Q: What does r2SCAN+rVV10 give for WSi<sub>4</sub>As<sub>2</sub>P<sub>4</sub> in #11 (remark: without scattering by electrons; metallic, and in good metals electrons carry most of the heat; the lattice part leaves out scattering by electrons, so may be too high)?
A: The aa component of the lattice thermal conductivity tensor at 300 K (BTE with r2SCAN force constants) is 51.72 W m-1 K-1, the component of the lattice thermal conductivity tensor along b at 300 K (DFT-r2SCAN, BTE) is 50.62 W m-1 K-1, the κ<sub>L</sub>,c(300 K) from DFT (r2SCAN) + phonon BTE is 1.66 W m-1 K-1, the isotopically pure average lattice thermal conductivity at 300 K (r2SCAN, BTE) is 35.53 W m-1 K-1 and the vdW-corrected r2SCAN phonon thermal conductivity κ<sub>ph</sub> in the direction of best heat conduction at 300 K is 51.7 W m-1 K-1.